Calculated properties

| Compound | Symmetry | System | Method | Remark | Result |
|---|---|---|---|---|---|
| TaCrBa2O6 | P63/mmc, no. 194 | (11-20) facet | r2SCAN+U | may be polar | surface energy σ 2.25 J m⁻² |
| CuLaGe2 | Cmcm, no. 63 | - | phonons alone in r2SCAN, at 300 K | - | 300 K mean free path of conduction electrons 7.5 nm; ρph(300 K) 36.39 μΩ·cm |